Calculated properties

Calculations on Ge3SiO8 [R-3] with SevenNet-0 (machine-learned potential) yield an enthalpy of formation of -1.64 eV per atom.
With PBE, we obtain for LiLaSn2O6 [I-42m] an enthalpy of formation of -2.06 eV per atom.
With MACE-MPA-0+D3(BJ) (machine-learned potential), we obtain for GeTiO₄ [P312] an enthalpy of formation of -2.41 eV per atom.
Calculations on TlCdI₃ [Cmcm] with TPSS (remark: doubtful: it includes the strain energy of another functional's geometry) yield an enthalpy of formation of -0.67 eV per atom.
With PBE, we obtain for TbFeIn₂Al₂ [Cmcm] an enthalpy of formation of -0.33 eV per atom.
Calculations on Cd3SSe2 [Cc] with r2SCAN (remark: doubtful: it includes the strain energy of another functional's geometry) yield an enthalpy of formation of -0.76 eV per atom.
With PET-OMat-S (machine-learned potential), we obtain for CuPbH₃ [Pm3̄m] an enthalpy of formation of 0.36 eV per atom.
Calculations on TiNiGeSi [Pmn2₁] with PBE (remark: doubtful: it includes the strain energy of another functional's geometry) yield an enthalpy of formation of -0.39 eV per atom.